{"compound": "NaNO3(10-14)/ferroelectric orthorhombic ZrO2(100), coincidence cell 2", "method": "r2SCAN+rVV10", "interfacial work of separation [J/m²]": 0.513, "minimum interfacial distance [Å]": 2.32, "interface dipole potential [eV]": -0.895}
{"compound": "MnPt(001) deposited on PbZrO3(001)", "method": "r2SCAN+rVV10 with HSE06 band edges", "remark": "this method failed a lab check: a barrier's change between two metals on one substrate", "electron injection barrier [eV]": -0.193, "hole injection barrier [eV]": 3.73}
{"compound": "orthorhombic Pt2PdSi", "space_group": "#63", "method": "r2SCAN", "ΔHf [eV/atom]": -0.58}
{"compound": "SrNb2O6(010)/Cu2SnS3(010) heterojunction, coincidence cell 2", "method": "r2SCAN+rVV10 with HSE06 band edges", "hole barrier from SrNb2O6 into Cu2SnS3 [eV]": -2.34, "electron barrier from Cu2SnS3 into SrNb2O6 [eV]": 1.57}